compound  symmetry  theory  result
monoclinic ZnB2S4O16  P2_1/c  r2SCAN  hole effective mass at 8° from the normal to the bc plane 7.2 m₀; hole effective mass along b 9.8 m₀; effective hole mass along a direction tilted 8° from the c axis 40 m₀
NaRa2NpO6  Fm-3m  r²SCAN shifted to the HSE06 gap  E_onset (direct absorption, α = 10/μm) 4.24 eV; direct optical absorption coefficient α at λ = 589 nm 0.00 per μm; limiting efficiency of a 0.5-micrometre-thick solar cell based on the direct absorption spectrum 0.7 %
tetragonal La2Ni3Zn5  P-4m2  r2SCAN  DOS at the Fermi level 0.51 per eV per atom
orthorhombic Rb3PaTe4  Cmmm  r²SCAN with spin–orbit coupling  VB spin splitting 0.00 meV; VB spin-splitting coefficient α 0.00 eV Å; SOC-induced conduction-band spin splitting 0.00 meV; conduction-band spin-splitting coefficient α 0.00 eV Å
monoclinic ScSeS  C2/m  r2SCAN  elastic constant C11 59.9 GPa; elastic constant C12 19.7 GPa; elastic constant C13 24.7 GPa; elastic constant C22 107 GPa; elastic constant C23 21.6 GPa; elastic constant C33 177 GPa
FeCoNiIr  Pmmm  r2SCAN  iron site moment 3.16 μB; cobalt site moment 2.00 μB; nickel site moment 0.71 μB; iridium site moment 0.65 μB
monoclinic Sr2Pt2Si  C2/c  r2SCAN  Pt–Si nearest-neighbor distance 2.49 Å; Sr–Pt nearest-neighbor distance 3.12 Å
FeAl  Cmmm  r2SCAN  net magnetic moment μ 0.00 μB/atom
RbBrF2  P63/mmc  r2SCAN  magnitude of the Br quadrupole coupling constant 1104 MHz; highest NQR transition frequency for Br 552 MHz; principal component of the electric field gradient at the fluorine site 19.7 ×10²¹ V/m²; quadrupole asymmetry parameter for fluorine 0.00
orthorhombic Ta2Ru3Pt3  Pmmm  r2SCAN  ε_2^inter(3 eV) 33; ε_2^inter(5 eV) 12
monoclinic CoAuSe4  P2/m  r2SCAN  principal component of the electric field gradient at the cobalt site 1.85 ×10²¹ V/m²; quadrupole asymmetry parameter for cobalt 0.95; magnitude of the Co quadrupole coupling constant 18.8 MHz; highest NQR transition frequency for Co 3.63 MHz
triclinic C4H6N4O8  P-1  r²SCAN+rVV10  number of 2p electrons per carbon atom in filled states 3.0; centroid of the occupied C 2p PDOS (E_VBM = 0) -4.33 eV; number of 1s electrons per hydrogen atom in filled states 0.7; centroid of the occupied H 1s PDOS (E_VBM = 0) -4.66 eV; number of 2p electrons per oxygen atom in filled states 4.3; centroid of the occupied O 2p PDOS (E_VBM = 0) -2.64 eV
rhombohedral KPuN2  R-3m  r2SCAN  orbital-resolved DOS at E_F for Pu 6d (eV⁻¹ per Pu atom) 0.067; orbital-resolved DOS at E_F for Pu 5f (eV⁻¹ per Pu atom) 1.03; orbital-resolved DOS at E_F for N 2p (eV⁻¹ per N atom) 0.13
monoclinic Y4GaTe2S  P2/m  r²SCAN+rVV10  mean Bader basin volume V_Bader of Y 16.7 Å³; mean Bader basin volume V_Bader of Ga 34.4 Å³; mean Bader basin volume V_Bader of Te 39.5 Å³; mean Bader basin volume V_Bader of S 29.5 Å³
C28H16Br4N4  P-1  r2SCAN  r²SCAN energy gap without spin-orbit interaction 2.01 eV
francisite-type ErCu3O2(SeO3)2Cl  -  r2SCAN  effective valence band density of states (300 K) 5.7e+19 per cm³; E(VB) − E(VB−1) in the spin channel of the valence-band maximum 0.26 eV; absolute energy difference between the majority- and minority-spin VBMs 0.18 eV
trigonal GdYO2Se  P3m1  r2SCAN  conduction-band effective mass parallel to the ab plane 0.82 m₀; effective electron mass in the c direction 0.96 m₀
triclinic KMg3AlSi3O10(OH)2  P1  HSE06  calculated smallest direct gap 6.13 eV; calculated E_gap with SO coupling 6.12 eV
rhombohedral ZnAuO2  R-3m  r2SCAN  T_lum (film thickness 10 nm) 85 %; width of the hyperbolic region 0.00 eV; average interband ε₂ between 800 and 2500 nm 4.3
Mg2NiGa3  Cmcm  r2SCAN  ΔH_f -0.25 eV atom⁻¹
hexagonal NdRhSn  P-62m  r2SCAN  mean Bader basin volume V_Bader of Nd 19.7 Å³; mean Bader basin volume V_Bader of Rh 23.5 Å³; mean Bader basin volume V_Bader of Sn 23.5 Å³
monoclinic NiCo2Se6  C2/m  r²SCAN+rVV10  real relative permittivity (n² − k²) at 633 nm 2.1; imaginary relative permittivity (2nk) at 633 nm 17
orthorhombic ordered SrIn0.25Ga0.75  Pmm2  r2SCAN  d_NN(Ga–Ga) 2.60 Å; In–Ga nearest-neighbor distance 2.78 Å; Sr–Ga nearest-neighbor distance 3.34 Å; Sr–In nearest-neighbor distance 3.44 Å
triclinic V2OF5  P1  r²SCAN+U  energy above hull (E_hull) 0.0 meV/atom; density 3.54 g/cc